Computed values

BaMg2SnGe [P4/nmm] | r2SCAN+rVV10 | ρ_calc 4.77 g/cm³ | energy above the convex hull of competing phases 8 meV per atom | cohesion energy 3.25 eV atom⁻¹ | Fermi-level density of states 0.15 per eV per atom
Sc₂Zn₅ [#127] | r2SCAN+rVV10 | ρ_calc 5.40 g/cm³ | energy above the convex hull of competing phases 290 meV per atom | cohesion energy 2.50 eV atom⁻¹ | Fermi-level density of states 0.66 per eV per atom
Li₂CuSiP [#44] | DFT (r2SCAN) | ρ_calc 3.08 g/cm³ | energy above the convex hull of competing phases 190 meV per atom | cohesion energy 3.34 eV atom⁻¹ | Fermi-level density of states 0.20 per eV per atom
Nb₂AlN [#194] | DFT (r2SCAN) | ρ_calc 6.76 g/cm³ | energy above the convex hull of competing phases 132 meV per atom | cohesion energy 6.13 eV atom⁻¹ | Fermi-level density of states 0.26 per eV per atom